First-principles data

r2SCAN gives mückeite (BiCuNiS3) a formation energy of -0.4 eV per atom.

r2SCAN gives AuZr4S8 (No. 216) a formation energy of -1.6 eV per atom.

r2SCAN predicts that La4Ru2In5 (No. 10) has a formation energy of -0.5 eV per atom.

r2SCAN gives Pt2SnBi (No. 59) a formation energy of -0.4 eV per atom.

r2SCAN gives CaMg3Si3O10 (No. 2) a formation energy of -3.1 eV per atom.

r2SCAN gives Nb2Ni3Zn (No. 69) a formation energy of -0.2 eV per atom.

r2SCAN gives Mg6Ag10Ga (No. 162) a formation energy of -0.1 eV per atom.

r2SCAN predicts that La2Mg3Ni2Ga (No. 8) has a formation energy of -0.3 eV per atom.

r2SCAN+U gives CaMo(BO3)2 (No. 15) a formation energy of -2.7 eV per atom.

r2SCAN+rVV10 gives C14H24F4N4Ti (No. 2) a formation energy of -0.5 eV per atom.

r2SCAN gives KTlZrF6 (No. 163) a formation energy of -3.4 eV per atom.

r2SCAN gives Mg5Ag4Au (No. 123) a formation energy of -0.3 eV per atom.